DFT results

KGdP4O12 (space group C2/c, monoclinic); DFT-r2SCAN; separation between the lowest conduction band and the next one of the same spin: 0.00 eV; separation between Ec↑ and Ec↓: 1.16 eV; mh: 7.8 mₑ; m*_DOS,h: 8.9 mₑ; effective density of states in the valence band at room temperature: 6.7e+20 cm⁻³; energy separation to the next valence band of the same spin: 0.00 eV
TaRh3Zn2 (space group Cmmm, orthorhombic); DFT-r2SCAN; σ_abs/V for a small spherical nanoparticle in water at λ = 400–700 nm: 9.6 μm²/μm³; σ_abs/V for a small spherical nanoparticle in water at λ = 700–1350 nm: 5.0 μm²/μm³
Ag4Te2Se (space group C2/m, monoclinic); DFT-r2SCAN; reflectance at a wavelength of 450 nm: 35 %; reflectance at a wavelength of 550 nm: 40 %; reflectance at a wavelength of 633 nm: 41 %; reflectance at a wavelength of 650 nm: 41 %
VNiB2 (space group Pnma, orthorhombic); DFT-r2SCAN; reflectance at a wavelength of 450 nm: 47 %; reflectance at a wavelength of 550 nm: 52 %; reflectance at a wavelength of 633 nm: 52 %; reflectance at a wavelength of 650 nm: 54 %
YPtZn2Al (space group Imm2, orthorhombic); DFT-r2SCAN; ⟨q_Bader⟩(Y): 1.79 e; ⟨q_Bader⟩(Pt): -2.27 e; ⟨q_Bader⟩(Zn): -0.46 e; ⟨q_Bader⟩(Al): 1.39 e
alpha-GaPO4 (space group P3121); DFT-r2SCAN; pressure coefficient of the band gap dE_g/dP: 60.0 meV/GPa; calculated dE_g/d ln V: -2.45 eV; calculated slope of the minimum direct gap vs. ln(V/V0): -1.82 eV; K: 40.8 GPa
Fe2Sc3B2N3 (space group I4/mmm, tetragonal); r2SCAN + SOC; spin magnetisation: 0.31 T
TiTa3 (space group P4/mmm, tetragonal); DFT-r2SCAN; elastic stiffness constant C11: 248 GPa; elastic stiffness constant C12: 114 GPa; elastic stiffness constant C13: 136 GPa; elastic stiffness constant C33: 226 GPa; elastic stiffness constant C44: 59.2 GPa; elastic stiffness constant C66: 34.9 GPa
LiInSe2 (space group Pna21, orthorhombic); r2SCAN+rVV10; mean Bader basin volume V_Bader of Li: 3.8 Å3; mean Bader basin volume V_Bader of In: 20.8 Å3; mean Bader basin volume V_Bader of Se: 39.5 Å3
Y3GaSe6 (space group Cmc21, orthorhombic); r2SCAN+rVV10; E_above_hull: 10 meV atom⁻¹; cohesive energy per atom: 5.03 eV atom⁻¹; calculated density: 5.22 g/cm3
Pd3InBi2 (space group Cmcm, orthorhombic); DFT-r2SCAN; ρλ product along the least favorable axis: 16.4 ×10⁻¹⁶ Ω m²
Sr3AuN (space group Pm-3m, cubic); r2SCAN+rVV10; reflectance at a wavelength of 450 nm: 21 %; reflectance at a wavelength of 550 nm: 18 %; reflectance at a wavelength of 633 nm: 22 %; reflectance at a wavelength of 650 nm: 21 %
Ti2(PO4)2(SeO4) (space group Cc, monoclinic); DFT-r2SCAN; calculated density: 3.03 g/cm3
Y4MgSe5 (space group I4/m, tetragonal); DFT-r2SCAN; ⟨q_Bader⟩(Y): 1.68 e; ⟨q_Bader⟩(Mg): 1.68 e; ⟨q_Bader⟩(Se): -1.68 e
Ba2NiCuP2 (space group P-6m2, hexagonal); DFT-r2SCAN; Re(ε) at 633 nm: 4.9; ε″(633 nm): 8.0
Hf2Cu2GeSiAs2 (space group P-4m2, tetragonal); DFT-r2SCAN; formation enthalpy: -0.57 eV atom⁻¹